Q: What does HSE06+rVV10 on r2SCAN+rVV10 geometries give for Ir adatom on free-standing single-layer 1H-MoS₂ with a 21.8° tilt boundary of 5- and 7-fold rings containing S-S bonds (remark: the same calculation in r2SCAN+rVV10 missed its lab check; the path didn't fully converge)?
A: The energy of the transition state for crossing the sheet, with the free atom as zero is -5.90 eV and the ETS for penetration vs. adatom on the pristine sheet is -2.87 eV.

Q: What does optB88-vdW//rev-vdW-DF2 give for the surface reaction Al(CH₂CHCH₂)(CH₃)₂_ads → Al(CH₃)₂_ads + CH₂CHCH₂_ads at the Al/Co-terminated (110) surface of CoAl (remark: this method puts whole depositions too far uphill; a bond is so stretched that an adsorbate may be little more than its pieces)?
A: The ΔrE for separately adsorbed species is 0.00 eV.